Computed values

Se-site Br in free-standing 1T-PtSe2 single layer was studied in HSE (remark: such sites, shapes and spins missed their lab check), where its distance from the Br atom to its nearest neighbour, Pt (charge -1) equals 2.53 Å and its Bader charge of the Br atom (charge -1) equals -0.37 e.